{"formula": "rock salt ZrN", "sg": "Fm-3m", "case": "neutral Zr vacancy, in the zirconium-rich limit, using a cell of 32 atoms", "xc": "SevenNet-l3i5 (machine-learned potential)", "defect formation energy [eV]": 3.10}
{"formula": "trigonal ordered In0.75Ga0.25Se", "sg": "P3m1", "case": "neutral Se vacancy (site 2 of 4), 32-atom supercell, referenced to the pure elements", "xc": "PBE+D3(BJ)", "remark": "doubtful", "defect formation energy [eV]": 2.17}
{"formula": "In3AlO6", "sg": "R3", "case": "neutral Al vacancy, 40-atom cell, from the pure elements", "xc": "PET-OMat-S+D3(BJ) (machine-learned potential)", "defect formation energy [eV]": 12.43}
{"formula": "hexagonal ordered Ta0.5Nb0.5N", "sg": "P-6m2", "case": "neutral Nb vacancy, 36-atom supercell, referenced to the pure elements", "xc": "DFT (LDA)", "defect formation energy [eV]": 4.03}
{"formula": "trigonal CdAs2O6", "sg": "P-31m", "case": "neutral O vacancy, 27-atom supercell, referenced to the pure elements", "xc": "DFT-PBEsol", "defect formation energy [eV]": 3.69}
{"formula": "TlBiS2", "sg": "R-3m", "case": "neutral Bi vacancy, under +1.5% of biaxial strain in the (0001) plane, 28-atom cell, from the pure elements", "xc": "RPBE", "remark": "doubtful: it includes the strain energy of another functional's geometry", "defect formation energy [eV]": 3.01}
{"formula": "cubic Pa3Sb4", "sg": "I-43d", "case": "neutral Pa interstitial, in the antimony-rich limit, using a cell of 28 atoms", "xc": "DFT (r2SCAN)", "defect formation energy [eV]": 5.07}
{"formula": "trigonal ordered In0.5Ga0.5N", "sg": "P3m1", "case": "neutral N on the Ga site, 36-atom supercell, referenced to the pure elements", "xc": "SevenNet-l3i5 (machine-learned potential)", "defect formation energy [eV]": 5.68}
{"formula": "trigonal ordered Sn0.375Si0.125Ge0.5", "sg": "P3m1", "case": "neutral Ge vacancy (site 3 of 4), 32-atom supercell, referenced to the pure elements", "xc": "r2SCAN+rVV10", "remark": "doubtful: it includes the strain energy of another functional's geometry", "defect formation energy [eV]": 1.98}
{"formula": "FeSi-type RuSi", "case": "neutral interstitial H, in the silicon-rich limit, using a cell of 32 atoms", "xc": "DFT-PBEsol", "defect formation energy [eV]": 0.60}
{"formula": "rhombohedral CdPbTe2", "sg": "R-3m", "case": "neutral Cd on the Te site, 28-atom supercell, referenced to the pure elements", "xc": "DFT-PBE", "remark": "doubtful: it includes the strain energy of another functional's geometry", "defect formation energy [eV]": 1.39}
{"formula": "hexagonal PbBr2", "sg": "P63mc", "case": "neutral Br on the Pb site, in the bromine-rich limit, using a cell of 24 atoms", "xc": "PET-OMat-S (machine-learned potential)", "remark": "doubtful: it includes the strain energy of another functional's geometry", "defect formation energy [eV]": 1.10}
{"formula": "beta-AlPt", "case": "neutral Al on the Pt site, in the platinum-rich limit, using a cell of 32 atoms", "xc": "DFT-PBEsol", "defect formation energy [eV]": 3.56}
{"formula": "tetragonal Ru6NbTi5", "sg": "I4/mmm", "case": "neutral Ti vacancy (site 2 of 3), 24-atom supercell, referenced to the pure elements", "xc": "DFT (r2SCAN)", "defect formation energy [eV]": 3.53}
{"formula": "orthorhombic ordered Ge0.5Si0.5O2", "sg": "C2221", "case": "neutral Si interstitial, 24-atom supercell, referenced to the pure elements", "xc": "DFT (LDA)", "remark": "doubtful: it includes the strain energy of another functional's geometry", "defect formation energy [eV]": 1.69}
{"formula": "trigonal ordered Sn0.2Si0.8C", "sg": "P3m1", "case": "neutral C vacancy (site 4 of 5), 30-atom supercell, referenced to the pure elements", "xc": "DFT-PBE", "defect formation energy [eV]": 4.23}
{"formula": "shandite-type Pb2Pd3S2", "case": "neutral Pd on the Pb site (6-fold site), 28-atom supercell, referenced to the pure elements", "xc": "MACE-MPA-0 (machine-learned potential)", "defect formation energy [eV]": 1.53}
{"formula": "MgScAlO4", "sg": "R3m", "case": "neutral Mg vacancy, under +0.5% of biaxial strain in the (0001) plane (on the ordered crystal's own axes), 28-atom cell, from the pure elements", "xc": "DFT-PBE", "defect formation energy [eV]": 8.64}
{"formula": "orthorhombic ordered Zr0.5Ti0.5Si2", "sg": "Amm2", "case": "neutral Zr vacancy, 30-atom supercell, referenced to the pure elements", "xc": "DFT (r2SCAN)", "defect formation energy [eV]": 3.90}
{"formula": "trigonal Al2NP", "sg": "P3m1", "case": "neutral P vacancy, -2% biaxial strain in the (0001) plane of the ordered structure, 36-atom supercell, referenced to the pure elements", "xc": "LAK", "remark": "doubtful: it includes the strain energy of another functional's geometry", "defect formation energy [eV]": 0.82}
{"formula": "monoclinic ordered In0.2Ga0.8Sb", "sg": "Cm", "case": "neutral Sb vacancy (site 2 of 5), 30-atom supercell, referenced to the pure elements", "xc": "DFT-PBE", "defect formation energy [eV]": 2.64}
{"formula": "trigonal MoSi4C5", "sg": "P3m1", "case": "neutral Si vacancy (site 4 of 4), 40-atom supercell, referenced to the pure elements", "xc": "DFT (LDA)", "remark": "doubtful: it includes the strain energy of another functional's geometry", "defect formation energy [eV]": 5.63}
{"formula": "cubic InLi", "sg": "Pm-3m", "case": "neutral Li on the In site, in the lithium-rich limit, using a cell of 32 atoms", "xc": "DFT (LDA)", "remark": "doubtful: it includes the strain energy of another functional's geometry", "defect formation energy [eV]": -0.52}
{"formula": "tetragonal TaTiSr2O6", "sg": "P4/mmm", "case": "neutral Ta interstitial, 30-atom supercell, referenced to the pure elements", "xc": "PET-OMAD-S (machine-learned potential)", "defect formation energy [eV]": 7.72}
{"formula": "fluorite CdF2", "case": "neutral F vacancy, in the cadmium-rich limit, using a cell of 24 atoms", "xc": "WC", "remark": "doubtful", "defect formation energy [eV]": 0.89}
{"formula": "rhombohedral ZnGaInO4", "sg": "R3m", "case": "neutral Zn vacancy, 28-atom supercell, referenced to the pure elements", "xc": "DFT-PBE", "remark": "doubtful: it includes the strain energy of another functional's geometry", "defect formation energy [eV]": 5.77}
{"formula": "AlGa3Sb4", "sg": "P-43m", "case": "neutral Al vacancy, 32-atom cell, from the pure elements", "xc": "PET-OMAD-S (machine-learned potential)", "defect formation energy [eV]": 1.98}
{"formula": "trigonal NiPtTe2", "sg": "P-3m1", "case": "neutral Pt on the Ni site, 36-atom supercell, referenced to the pure elements", "xc": "DFT-PBEsol", "remark": "doubtful: it includes the strain energy of another functional's geometry", "defect formation energy [eV]": -0.28}
{"formula": "hexagonal VTaBe2B2", "sg": "P-6m2", "case": "neutral Ta on the Be site, 24-atom supercell, referenced to the pure elements", "xc": "MACE-MPA-0 (machine-learned potential)", "defect formation energy [eV]": 6.77}
{"formula": "Co2PtNi", "sg": "Pmmm", "case": "neutral H interstitial, 32-atom cell, from the pure elements", "xc": "PET-OMat-S (machine-learned potential)", "defect formation energy [eV]": 0.42}
{"formula": "trigonal GaAuSc2Te5", "sg": "P3m1", "case": "neutral Au interstitial, 36-atom supercell, referenced to the pure elements", "xc": "rev-vdW-DF2", "defect formation energy [eV]": 0.00}
{"formula": "orthorhombic FeNi", "sg": "Fmmm", "case": "neutral Ni vacancy (next to 6 Fe and 6 Ni), in the nickel-rich limit, using a cell of 32 atoms", "xc": "DFT (r2SCAN)", "remark": "doubtful: it includes the strain energy of another functional's geometry", "defect formation energy [eV]": 1.65}